Simulation summary

La2NiGa2 [C2/m] was studied in DFT (r2SCAN), where its resistivity times mean free path along worst axis equals 44.0 ×10⁻¹⁶ Ω m².
tetragonal Y₄Al₂O [I4/mmm, No. 139] was studied in DFT (r2SCAN), where its absorption of a small sphere in water (400 to 700 nm) equals 24 μm²/μm³ and its absorption of a small sphere in water (700 to 1350 nm) equals 6.0 μm²/μm³.
tetragonal Tl₉AmSe₆ [I4/m, No. 87] was studied in r2SCAN+rVV10, where its sizes of spin moments (with spin-orbit coupling, Am) equals 5.79 μB.
Within DFT (r2SCAN), monoclinic Hf₃NiPd₃As₄ [Pm, No. 6] is found to have a mean Bader basin volume (Hf) of 13.7 Å³, a mean Bader basin volume (Ni) of 13.4 Å³, a mean Bader basin volume (Pd) of 17.8 Å³ and a mean Bader basin volume (As) of 20.8 Å³.
triclinic Re₂P₅ [P-1, No. 2] was studied in DFT (r2SCAN), where its shear modulus equals 125 GPa, its Young's modulus equals 302 GPa, its Poisson ratio equals 0.21, its density equals 7.98 g/cm³, its hydrostatic bulk modulus equals 174 GPa and its universal anisotropy index equals 0.25.
monoclinic Tl₃Sc₂VSe₆ [C2/m, No. 12] was studied in r2SCAN+rVV10, where its mean Bader charge (Tl) equals 0.57 e, its mean Bader charge (Sc) equals 1.79 e, its mean Bader charge (V) equals 1.42 e and its mean Bader charge (Se) equals -1.12 e.
Within r2SCAN+U, α-KMo₂O₂(PO₄)(P₂O₇) is found to have an energy of formation of -2.35 eV/atom.
Within r2SCAN+rVV10, Sr2LaIr [Amm2] is found to have a shear modulus of 13.8 GPa, a Young's modulus of 36.2 GPa, a Poisson ratio of 0.31, a density of 5.63 g/cm³, a hydrostatic bulk modulus of 29.2 GPa and a universal anisotropy index of 1.8.
orthorhombic HfCuGa₂ [Cmcm, No. 63] was studied in DFT (r2SCAN), where its mean Bader basin volume (Hf) equals 15.1 Å³, its mean Bader basin volume (Cu) equals 14.4 Å³ and its mean Bader basin volume (Ga) equals 16.5 Å³.
Within DFT (r2SCAN), tetragonal NbV₃Mo₂ [P4/mmm, No. 123] is found to have a bulk modulus of 212 GPa.
orthorhombic VTe₃ [Cmcm, No. 63] was studied in r2SCAN+rVV10, where its field gradient Vzz (V) equals 2.54 ×10²¹ V/m², its field gradient's asymmetry (V) equals 0.32, its quadrupole coupling size (V) equals 3.20 MHz and its highest NQR line (V) equals 0.678 MHz.
Within DFT (r2SCAN), Tb3ReB7 [Cmcm] is found to have an elastic constant (C11) of 344 GPa, an elastic constant (C12) of 89.2 GPa, an elastic constant (C13) of 91.7 GPa, an elastic constant (C22) of 322 GPa, an elastic constant (C23) of 89.2 GPa and an elastic constant (C33) of 373 GPa.
Within DFT (r2SCAN), orthorhombic Mg₃Ga₂Al [Ibam, No. 72] is found to have a states at the Fermi level per eV per atom of its element (Ga 4s) of 0.047, a states at the Fermi level per eV per atom of its element (Ga 4p) of 0.46 and a states at the Fermi level per eV per atom of its element (Al 3p) of 0.18.
Within DFT (r2SCAN), tetragonal ScTi₂InN [P4/mmm, No. 123] is found to have a quadrupole coupling size (Ti) of 48.4 MHz, a highest NQR line (Ti) of 10.3 MHz, a field gradient Vzz (In) of 1.98 ×10²¹ V/m², a field gradient's asymmetry (In) of 0.30, a quadrupole coupling size (In) of 36.9 MHz and a highest NQR line (In) of 6.10 MHz.
Within DFT (r2SCAN), Rh7Sn3 [C2/m] is found to have a resistivity times mean free path along worst axis of 26.4 ×10⁻¹⁶ Ω m².
orthorhombic ZrSn₂ [Fddd, No. 70] was studied in DFT (r2SCAN), where its electrons per atom (filled shells, Zr 4d) equals 3.3, its band centre from the Fermi level (filled shells, Zr 4d) equals -1.80 eV, its electrons per atom (filled shells, Sn 5s) equals 1.4, its band centre from the Fermi level (filled shells, Sn 5s) equals -7.35 eV, its electrons per atom (filled shells, Sn 5p) equals 2.6 and its band centre from the Fermi level (filled shells, Sn 5p) equals -3.11 eV.
monoclinic Mg₃PtBi [P2₁/m, No. 11] was studied in DFT (r2SCAN), where its elastic constant (C46) equals -4.4 GPa.
BaTaNbS6 [P3] was studied in r2SCAN+rVV10, where its distance to the next valence band equals 0.00 eV.
monoclinic Y₆PtSe₂S₃ [C2/m, No. 12] was studied in DFT (r2SCAN), where its bulk modulus equals 83 GPa.
Within DFT (r2SCAN), Sc2MnCo3 [P63/mmc] is found to have a states at the Fermi level of 0.65 per eV per atom.
triclinic CdBiSb [P1, No. 1] was studied in r2SCAN+rVV10, where its states at Fermi level with spin-orbit coupling equals 0.41 per eV per atom.
Within r2SCAN+rVV10, Tl5Rh2Cl12 [C2/m] is found to have a sizes of spin moments (with spin-orbit coupling, Rh) of 0.18 μB.
Within DFT (r2SCAN), orthorhombic Ca₂PtGeSi₂ [Fmmm, No. 69] is found to have a plasma frequency of 3.13 eV, a rms Fermi velocity of 4.97 ×10⁵ m/s, a resistivity times mean free path of 26.4 ×10⁻¹⁶ Ω m², a lowest plasma frequency of 2.18 eV, a highest plasma frequency of 3.60 eV and a resistivity times mean free path along best axis of 20.8 ×10⁻¹⁶ Ω m².
monoclinic Fr₂CuI₄ [P2₁/m, No. 11] was studied in r2SCAN+rVV10, where its electrons per atom (filled shells, Cu 3d) equals 9.7, its band centre from the valence band top (filled shells, Cu 3d) equals -1.81 eV, its electrons per atom (filled shells, I 5p) equals 5.5 and its band centre from the valence band top (filled shells, I 5p) equals -1.58 eV.